{"compound": "SrCa2Au3", "space_group": "P4/mmm, #123", "method": "DFT-r2SCAN", "V/N [Å3/atom]": 24.7}
{"compound": "Mg6RhBi2", "space_group": "P-62m, #189", "method": "DFT-r2SCAN", "V/N [Å3/atom]": 22.8}
{"compound": "VPt6Pd", "space_group": "P4/mmm, #123", "method": "HSE12s", "V/N [Å3/atom]": 14.6}
{"compound": "In4SeS", "space_group": "Pm, #6", "method": "DFT-r2SCAN", "V/N [Å3/atom]": 25.8}
{"compound": "Zr5ScFe4Cu2", "space_group": "I4/mmm, #139", "method": "DFT-r2SCAN", "V/N [Å3/atom]": 16.1}
{"compound": "MnCu2Ga3", "space_group": "P4/mmm, #123", "method": "DFT-r2SCAN", "remark": "doubtful", "V/N [Å3/atom]": 13.5}
{"compound": "Ca2WO5", "space_group": "C2, #5", "method": "DFT-PBEsol", "V/N [Å3/atom]": 14.8}
{"compound": "In2AlGa3Se6", "space_group": "Cm, #8", "method": "HSE06+D3", "V/N [Å3/atom]": 26.9}